DFT results

## SnPdRhHf (space group #216)
r2SCAN meta-GGA results
average Bader charge of Hf: 1.74 e
average Bader charge of Rh: -1.16 e
average Bader charge of Pd: -0.84 e
average Bader charge of Sn: 0.26 e

## AlInMg2F8 (space group #12)
r2SCAN meta-GGA results
average Bader charge of Mg: 1.79 e
average Bader charge of In: 0.95 e
average Bader charge of Al: 2.65 e
average Bader charge of F: -0.90 e

## Ga2IrRu (space group #123)
r2SCAN meta-GGA results
average Bader charge of Ru: -0.58 e
average Bader charge of Ir: -0.91 e
average Bader charge of Ga: 0.75 e

## La3SbSe2 (space group #164)
r2SCAN+rVV10 results
average Bader charge of La: 1.56 e
average Bader charge of Sb: -1.66 e
average Bader charge of Se: -1.51 e

## BeSr2Si2O7 (space group #113)
r2SCAN meta-GGA results
average Bader charge of Sr: 1.65 e
average Bader charge of Be: 1.77 e
average Bader charge of Si: 3.30 e
average Bader charge of O: -1.67 e

## BaLa5In3 (space group P-62m)
r2SCAN meta-GGA results
average Bader charge of Ba: 0.85 e
average Bader charge of La: 0.93 e
average Bader charge of In: -1.84 e

## LN (space group #12)
r2SCAN meta-GGA results
average Bader charge of Li: 0.92 e
average Bader charge of Nb: 2.84 e
average Bader charge of O: -1.25 e

## Au5PdY6 (space group #65)
r2SCAN meta-GGA results
average Bader charge of Y: 1.72 e
average Bader charge of Pd: -1.60 e
average Bader charge of Au: -1.74 e

## ordered BaIn0.5Ga0.5 (space group #123)
r2SCAN meta-GGA results
average Bader charge of Ba: 1.13 e
average Bader charge of In: -1.09 e
average Bader charge of Ga: -1.17 e

## Au5Sc6 (space group #71)
r2SCAN meta-GGA results
average Bader charge of Sc: 1.61 e
average Bader charge of Au: -1.93 e

## LiTlPb2Cl6 (space group R3)
r2SCAN+rVV10 results
average Bader charge of Li: 0.92 e
average Bader charge of Tl: 0.74 e
average Bader charge of Pb: 1.34 e
average Bader charge of Cl: -0.72 e

## Sn2GaLa6 (space group #189)
r2SCAN meta-GGA results
average Bader charge of La: 0.97 e
average Bader charge of Ga: -1.95 e
average Bader charge of Sn: -1.94 e

## CuNpCsPo3 (space group #63)
r2SCAN+rVV10 results
average Bader charge of Cs: 0.75 e
average Bader charge of Np: 1.56 e
average Bader charge of Cu: 0.10 e
average Bader charge of Po: -0.80 e

## Er3Ir3Ga8 (space group Immm)
r2SCAN meta-GGA results
average Bader charge of Er: 1.63 e
average Bader charge of Ir: -1.29 e
average Bader charge of Ga: -0.13 e

## maricite-type VMgAgO4
r2SCAN meta-GGA results
average Bader charge of Ag: 0.69 e
average Bader charge of Mg: 1.78 e
average Bader charge of V: 2.25 e
average Bader charge of O: -1.18 e

## SnRh2Hf2 (space group #127)
r2SCAN meta-GGA results
average Bader charge of Hf: 1.67 e
average Bader charge of Rh: -1.51 e
average Bader charge of Sn: -0.31 e